Calculated properties

monoclinic Mo3WTe4Se4 (space group Pm, monoclinic) by HSE06+D3 => average bond length from Te to its 3 closest atoms 2.695 Å
HfTiTe3 (space group P21/m) by PBEsol => average bond length from Te to its 3 closest atoms 2.796 Å